DFT results

formula & space group & case & theory & remark & result \\
\hline
NbWCo$_{10}$ & P312 & at 1.5 GPa & PBEsol+DMFT & - & maximum PM-phase persistent d-shell moment 0.479 μB; instantaneous d-shell moment (maximum over sites) 1.732 μB; quasiparticle mass renormalization 1.681 \\
SrIn$_6$Zn$_4$ & P$\bar{6}$m2 & - & OFR2 & - & volume per atom 22.4 Å3/atom \\
tantalum dioxide (TaO$_2$) & Fm$\bar{3}$m & - & HSE06 hybrid DFT & doubtful: it includes the strain energy of another functional's geometry & formation enthalpy -2.28 eV/atom \\
La3LuTe2SeS & Pm & - & HSE06 hybrid DFT & doubtful: it includes the strain energy of another functional's geometry & formation enthalpy -1.92 eV/atom \\
V$_4$MnRu & P4/mmm & [100], [001] shear strain component = +1.5% & DFT (PBEsol) & - & density of states within about 0.2 eV of the Fermi energy 0.622 states/eV per atom; strain energy per atom 0.822 meV atom⁻¹; tangential stress 1.453 GPa \\
InGa$_5$P$_3$Sb$_3$ & P3m1 & - & WC & doubtful: it includes the strain energy of another functional's geometry & formation enthalpy -0.14 eV/atom \\
HfAuCuIn & F-43m & - & HSE06 hybrid DFT & - & volume per atom 17.7 Å3/atom \\
Ca$_3$Y & Cmmm & at 8 GPa & optB88-vdW & - & density of states within about 0.2 eV of the Fermi energy 1.385 states/eV per atom; average band velocity magnitude at E$_F$ 1.750 10⁵ m/s \\